First-principles data

| compound | space group | theory | net magnetic moment μ [μ_B/atom] |
|---|---|---|---|
| GeS4V2 | P21/m | r²SCAN | 0.00 |
| HfMnSc2Se6 | I41/amd | r2SCAN+rVV10 | 0.00 |
| CTaTi2 | C2/m | r²SCAN | 0.00 |
| CoLiNi2 | Fm-3m | r²SCAN | 0.78 |
| AlFeHHf | C2/m | r²SCAN | 0.00 |
| Sr2Fe3RuSi4 | P4/nmm | r²SCAN | 0.00 |
| MnN3V5 | Cm | r²SCAN | 0.00 |
| Mn3Pt | P63/mmc | r²SCAN | 0.92 |
| Na3Sn | Fm-3m | r²SCAN | 0.00 |
| Bi4O5S | P-1 | r2SCAN+rVV10 | 0.00 |
| As3Pd5 | Imm2 | r2SCAN+rVV10 | 0.00 |
| GeO4Tc | C2/m | r²SCAN | 0.00 |